Computed values

| crystal | space group | case | functional | remark | calculated electronic band gap [eV] | experiment |
|---|---|---|---|---|---|---|
| CoCuO4 | I41md | at 12 GPa | HSE03 | - | 0.0 | - |
| MnCoPd2Ni2 | P2/m | -0.75% uniaxial strain along [010] | HISS | doubtful: the cell isn't fully relaxed | 0.0 | - |
| MgTiVO4 | Cm | - | DFT (r2SCAN) | not the ground state | 0.0 | - |
| AlIn5P5Sb | Pmm2 | -1% uniaxial strain along [100] | DFT (LDA) | - | 0.2 | - |
| Hf2S6Se4Sn3 | P3m1 | at 2 GPa | r2SCAN+D3(BJ) | - | 1.0 | - |
| C2H8N2 | P21/c | - | DFT (LDA) | - | 4.7 | - |
| Mg2NiAl | P63/mmc | +0.75% uniaxial strain along [1-100] | AM05 | - | 0.0 | - |
| ordered Sc0.5Ga0.5YN2 | Cmmm | on the lattice of ScIn2GaN4 | DFT (r2SCAN) | - | 0.8 | - |
| O5Ta2 | C2/m | - | hybrid DFT (HSE06) | doubtful: a label or description may not fit the structure that was computed | 4.6 | O5Ta2 (phase not stated): band gap 4.0 eV |
| ordered Sc0.75Al0.25N | Cmmm | - | hybrid DFT (HSE06) | - | 1.3 | - |
| IrMn4Ta5 | P4/mmm | - | hybrid DFT (HSE06) | - | 0.0 | - |
| Cu3NbSe3Te | R3m | - | DFT (r2SCAN) | - | 1.4 | - |
| Lu6O12Ta | R-3 | -2% biaxial strain in the (0001) plane | DFT (r2SCAN) | - | 0.0 | - |
| C2N4Si | Pn-3m | +3% biaxial strain in the (001) plane, other dimensions held | DSH | doubtful: the step to a band edge, which was taken from another method's bands, may not hold here | 7.5 | - |
| LaPtSn2Si | I4mm | - | OFR2 | - | 0.0 | - |
| ordered CsMg0.5Cd0.5Sb0.75As0.25 | Fmm2 | at 1.5 GPa | hybrid DFT (HSE06) | - | 0.8 | - |
| PbSe2Te2Zn3 | Pmm2 | on the lattice of CdZn3Se2Te2 | hybrid DFT (HSE06) | - | 1.4 | - |
| BiFeO6SnSr | R3 | on the lattice of SrBiFeTiO6 | MS2 | - | 1.4 | - |
| Cu3HgZn | C2/c | - | hybrid DFT (HSE06) | - | 0.0 | - |
| IrSe2 | Pa-3 | - | TM | - | 0.0 | IrSe2 (Pnma): optical gap 1.0 eV (300 K, direct, approximate) |
| Ag3As2O8Sc | C2/m | - | hybrid DFT (HSE06) | - | 2.7 | - |
| Ba2Zr2S5 | P4/mmm | - | hybrid DFT (HSE06) | - | 0.0 | - |
| BiISr2 | Imma | - | DFT (r2SCAN) | - | 0.6 | - |
| Al8NbTi3 | Cm | +2% uniaxial strain along [010], other dimensions held | BEEF-vdW | - | 0.0 | - |
| Sr2Pt6Si | C2/m | +1.5% uniaxial strain along [100] | DFT (r2SCAN) | - | 0.0 | - |
| ordered Hf0.5Ti0.5VGe | Cmmm | - | optPBE-vdW | - | 0.0 | - |
| CuMgSTe | P4/mmm | - | HSE12s | - | 0.0 | - |
| TmCuGe | P63mc | - | hybrid DFT (HSE06) | - | 0.0 | - |
| AlIn2N4Y | I4/mmm | - | SCAN+rVV10 | - | 0.6 | - |
| ordered In0.4Al0.2Ga0.4P0.8As0.2 | Cm | +1.2% uniaxial strain along [100] | hybrid DFT (HSE06) | - | 1.9 | - |
| CdHLiSe | R-3m | on the lattice of LiZnSeH | hybrid DFT (HSE06) | - | 2.5 | - |
| CrMn | P4/nmm | - | DFT (LDA) | - | 0.0 | - |